Simulation summary

Formula	System	Functional	Remark	E_opt(0 → -1) above E_V of 4H-SiC [eV]	Ionic relaxation energy in charge state -1 after a vertical transition from charge state 0 [eV]	E_opt(-1 → 0) above E_V of 4H-SiC [eV]	Ionic relaxation energy in charge state 0 after a vertical transition from charge state -1 [eV]	ΔQ (0/-1) [amu^½ Å]
Si-site vacancy in the interface region of SiO2 on a 4H-SiC(11-20) substrate	on the 4H-SiC side, 6.8 Å from interface 1, site with 4 C nearest neighbors	HSE06	one site in one model; the defect moves or rebonds away from this site; this method missed its lab check; includes rebonding	3.08	0.94	1.08	1.07	9.4